Calculated properties

Crystal  System  Functional  Remark  Net Mo growth per cycle (100 °C) [atoms/nm²]  Net Si growth per cycle (100 °C) [atoms/nm²]
thermal MoOCl₄/SiHCl₃/H₂ ALD of MoSi₂ on tetragonal MoSi₂(110) with Mo/Si termination  doses: 10 Pa for 2 s then 100 Pa for 10 s then 100 Pa for 10 s, with 5 s purges  a mean-field microkinetic model on RPBE//rev-vdW-DF2 (worse than guessing on published processes)  this model missed its lab check; some by-products' volatility is assumed; no growth of MoSi2, with solid SiO2 favoured; that may be false, as this functional puts deposition too far uphill; the amount may depend on the film's assumed reach  0.00  0.00